Simulation summary

When an O interstitial in V2N (vanadium nitride) (space group P-31m) (in equilibrium with H2O and H2 at 1 bar each, compound phases excluded) is calculated with r²SCAN+rVV10 on rescaled r²SCAN geometries (remark: not checked against measurements; beyond the dilute limit, so only a formal value), the log10 of the solubility in O atoms per host atom (100 °C) is 0.1, the log10 of the solubility in O atoms per host atom (400 °C) is -1.0 and the log10 of the solubility in O atoms per host atom (800 °C) is -1.4.

We ran PBEsol on rescaled r²SCAN geometries on an O interstitial in WN (tungsten nitride) (space group Pm-3m) (O kicks out one N and occupies its site, H2O and H2 partial pressures of 1 bar each, neglecting compound formation) (remark: not checked against measurements; the lowest interstitial has a host atom off its site, which may take a high barrier to reach; in the undisturbed crystal it would dissolve less, bind to vacancies much more strongly and perhaps move faster) and found that its log10 of the solubility in O atoms per host atom (100 °C) is -9.1, its log10 of the solubility in O atoms per host atom (400 °C) is -5.8 and its log10 of the solubility in O atoms per host atom (800 °C) is -4.2.